First-principles data

In5P3As2 in Cm / PET-OMAD-S (machine-learned potential) / elastic Debye temperature 264.3 K
tetragonal NiAl (nickel monoaluminide) in P4/nmm, no. 129 / DFT-PBE (remark: doubtful: it includes the strain energy of another functional's geometry) / formation energy -0.4 eV per atom [measured: NiAl (β′, Pm-3m): formation enthalpy -0.611 eV/atom (298 K)]
monoclinic Cu2InAlO4 in P2/m, no. 10 / PBE+U / mean electron effective mass 0.50 electron masses
monoclinic Fe2Co2Pd3Ni in P2/m, no. 10 / EAM (force field) / volume 13 Å³ per atom